DFT results

Task: estimate the DFT-LDA result for a neutral Mo vacancy (site 3 of 3) in Ta6Mo5Co (Immm) (24-atom cell, from the pure elements) (remark: doubtful: it includes the strain energy of another functional's geometry).
Answer: E_f 3.43 eV